Computed values

[r²SCAN] non-crystalline In–Ga–Zn oxide with [In]:[Ga]:[Zn] = 5:1:3, In atom (bonded to 5 O; 3.66 Å from the defect) at interstitial H (charge -1; as H on metal; nearest metals In at 1.8 Å, In at 1.9 Å, Zn at 2.7 Å, Zn at 3.4 Å and In at 3.4 Å) (remark: such values missed their lab check, which had only other elements; a learned potential made the glass; usually not the lowest form at this charge; includes a lasting rearrangement of the glass): ¹¹⁵In nuclear quadrupole coupling constant (C_Q) = -187 MHz, electric-field-gradient (EFG) asymmetry η = 0.86
[HSE06 on r²SCAN geometries] amorphous In2O3, In atom (bonded to 5 O; 3.39 Å from the defect) at an O vacancy holding one H (charge -1; as H on metal; the missing O was bonded to 3 In; nearest metals In at 1.7 Å, In at 1.9 Å, In at 2.2 Å, In at 3.3 Å and In at 3.7 Å) (remark: such values missed their lab check, which had only other elements; a learned potential made the glass; the structure isn't a minimum in HSE06; it may ionize in a larger cell; metals trap two of the electrons, and in HSE06 such forms are almost never as stable as charge +1; the sign means little, as η is near 1): ¹¹⁵In nuclear quadrupole coupling constant (C_Q) = -81 MHz
[LAK on r²SCAN geometries] amorphous In-Zn-O with In:Zn = 5:1, In atom (with a share of the trapped electrons; neighbours O at 2.10, 2.19 and 2.26 Å; nearest metal In at 3.26 Å; 1.86 Å from the defect) at an O vacancy (charge 0; the missing O was bonded to 4 In; nearest metals In at 1.9 Å, In at 2.3 Å, In at 2.5 Å, In at 2.7 Å and Zn at 3.1 Å) (remark: such values missed their lab check, which had only other elements; a learned potential made the glass; it may ionize in a larger cell): ¹¹⁵In nuclear quadrupole coupling constant (C_Q) = -275 MHz, electric-field-gradient (EFG) asymmetry η = 0.30
[r²SCAN] amorphous In-Ga oxide (In:Ga = 1:2), In atom (bonded to 6 O at 2.05 to 2.38 Å), defect-free, quenched sample 4 (remark: such values missed their lab check, which had only other elements; a learned potential made the glass): ¹¹⁵In nuclear quadrupole coupling constant (C_Q) = -205 MHz, electric-field-gradient (EFG) asymmetry η = 0.56
[HSE06 on r²SCAN geometries] amorphous In-Ga-O with In:Ga = 3:1, In atom (bonded to 5 O; to 6 O without the defect; 2.16 Å from the defect) at an O vacancy (charge 0; the missing O was bonded to 4 In; nearest metals In at 1.5 Å, In at 2.2 Å, In at 2.2 Å, In at 2.5 Å and In at 3.7 Å) (remark: such values missed their lab check, which had only other elements; a learned potential made the glass; the sign means little, as η is near 1): ¹¹⁵In nuclear quadrupole coupling constant (C_Q) = -82 MHz
[r²SCAN] amorphous In-Zn-O with In:Zn = 2:1, In atom (bonded to 5 O; 3.22 Å from the defect) at interstitial H (charge +1; as a hydroxyl; nearest metals Zn at 2.3 Å, In at 2.6 Å, In at 2.7 Å, In at 2.7 Å and In at 2.8 Å) (remark: such values missed their lab check, which had only other elements; a learned potential made the glass; the structure isn't a minimum in HSE06): ¹¹⁵In nuclear quadrupole coupling constant (C_Q) = -142 MHz, electric-field-gradient (EFG) asymmetry η = 0.55
[LAK on r²SCAN geometries] non-crystalline In–Ga–Zn oxide with [In]:[Ga]:[Zn] = 3:2:1, In atom (bonded to 5 O; 3.59 Å from the defect) at interstitial H (charge +1; as a hydroxyl; nearest metals In at 2.6 Å, In at 2.7 Å, In at 2.7 Å, Ga at 2.8 Å and In at 3.0 Å) (remark: such values missed their lab check, which had only other elements; a learned potential made the glass): ¹¹⁵In nuclear quadrupole coupling constant (C_Q) = -180 MHz
[HSE06 on r²SCAN geometries] non-crystalline In–Ga–Zn oxide with [In]:[Ga]:[Zn] = 10:1:1, In atom (bonded to 5 O at 2.04 to 2.55 Å), pristine structure from quench run 7 (remark: such values missed their lab check, which had only other elements; a learned potential made the glass): ¹¹⁵In nuclear quadrupole coupling constant (C_Q) = 323 MHz
[HSE06 on r²SCAN geometries] non-crystalline In–Ga–Zn oxide with [In]:[Ga]:[Zn] = 3:1:1, In atom (bonded to 5 O and 1 H; to 6 O without the defect; 2.01 Å from the defect) at an O vacancy with one H 3.6 Å away (charge -1; as H on metal; the missing O was bonded to 2 In and 1 Zn; the metals nearest to the vacant site are In at 1.6 Å, In at 2.1 Å, In at 2.2 Å, Zn at 2.6 Å and Zn at 3.1 Å) (remark: such values missed their lab check, which had only other elements; a learned potential made the glass; it may ionize in a larger cell; metals trap two of the electrons, and in HSE06 such forms are almost never as stable as charge +1): ¹¹⁵In nuclear quadrupole coupling constant (C_Q) = -181 MHz
[LAK on r²SCAN geometries] low-density non-crystalline InGaZnO4 (mass density 5.24 g/cm³), In atom (bonded to 5 O; 3.28 Å from the defect) at an O vacancy holding one H (charge -1; as H on metal; the missing O was bonded to 1 In, 1 Ga and 1 Zn; nearest metals Ga at 1.5 Å, Zn at 1.7 Å, In at 2.3 Å, Zn at 3.0 Å and Zn at 3.3 Å) (remark: such values missed their lab check, which had only other elements; a learned potential made the glass; it may ionize in a larger cell; metals trap two of the electrons, and in HSE06 such forms are almost never as stable as charge +1): ¹¹⁵In nuclear quadrupole coupling constant (C_Q) = -154 MHz
[HSE06 on r²SCAN geometries] amorphous In-Ga-O with In:Ga = 2:1, In atom (bonded to 5 O; to 6 O without the defect; 2.11 Å from the defect) at an O vacancy (charge 0; the missing O was bonded to 2 In and 2 Ga; nearest metals In at 1.7 Å, Ga at 1.7 Å, In at 2.1 Å, Ga at 2.9 Å and Ga at 3.6 Å) (remark: such values missed their lab check, which had only other elements; a learned potential made the glass; includes a lasting rearrangement of the glass): ¹¹⁵In nuclear quadrupole coupling constant (C_Q) = 264 MHz
[r²SCAN] non-crystalline In–Ga–Zn oxide with [In]:[Ga]:[Zn] = 4:1:1, In atom (bonded to 5 O at 2.01 to 2.19 Å), pristine structure from quench run 7 (remark: such values missed their lab check, which had only other elements; a learned potential made the glass): ¹¹⁵In nuclear quadrupole coupling constant (C_Q) = 291 MHz, electric-field-gradient (EFG) asymmetry η = 0.87
[r²SCAN] amorphous In-Zn oxide (In:Zn = 1:1), In atom (bonded to 4 O and 1 H; to 5 O without the defect; 1.82 Å from the defect) at an O vacancy holding one H (charge +1; as H on metal; the missing O was bonded to 1 In and 2 Zn; nearest metals Zn at 1.8 Å, In at 2.1 Å, Zn at 2.4 Å, Zn at 3.4 Å and Zn at 3.5 Å) (remark: such values missed their lab check, which had only other elements; a learned potential made the glass; the structure isn't a minimum in HSE06): ¹¹⁵In nuclear quadrupole coupling constant (C_Q) = 277 MHz, electric-field-gradient (EFG) asymmetry η = 0.66
[r²SCAN] amorphous In-Ga-O with In:Ga = 1:1, In atom (bonded to 5 O; 3.45 Å from the defect) at an O vacancy with one H 2.1 Å away (charge -1; as H on metal; the missing O was bonded to 1 In and 2 Ga; the metals nearest to the vacant site are Ga at 1.4 Å, In at 1.7 Å, Ga at 2.5 Å, Ga at 3.4 Å and Ga at 3.4 Å) (remark: such values missed their lab check, which had only other elements; a learned potential made the glass; the structure isn't a minimum in HSE06; metals trap two of the electrons, and in HSE06 such forms are almost never as stable as charge +1): ¹¹⁵In nuclear quadrupole coupling constant (C_Q) = -230 MHz, electric-field-gradient (EFG) asymmetry η = 0.89
[HSE06 on r²SCAN geometries] amorphous In-Ga-Zn oxide (In:Ga:Zn = 2:3:1), In atom (bonded to 4 O; to 5 O without the defect; 2.30 Å from the defect) at an O vacancy (charge +2; the missing O was bonded to 1 In, 1 Ga and 1 Zn; nearest metals Zn at 1.7 Å, Ga at 1.9 Å, In at 2.3 Å, Ga at 3.5 Å and Ga at 3.8 Å) (remark: such values missed their lab check, which had only other elements; a learned potential made the glass): ¹¹⁵In nuclear quadrupole coupling constant (C_Q) = 491 MHz